Within r²SCAN ΔSCF on r²SCAN+rVV10 geometries, a surface Mo atom (bonded to 10 Mo, and to Co of the adsorbate; level with the adsorbate-free surface's top heavy atom; one of 4 alike) beside the adsorbed product of the step CoCp2 → Co(C5H5)* + C5H5* on bare Mo(110) slab (coverage 0.89 per nm²) (remark: its lab check passed, but had no case like this; the product may have lower forms) is found to have a Mo 3d5/2 core-level binding energy relative to E_F (calibrated against one experimental peak) of 227.73 eV, a molybdenum 3d5/2 core-electron binding energy shift (ΔCEBE) from the same level in the substrate of -0.16 eV, a Mo 3d5/2 XPS shift due to initial-state effects, measured from the substrate's own peak of -0.05 eV and a final-state (screening) contribution to the Mo 3d5/2 binding energy shift from the substrate line of -0.11 eV.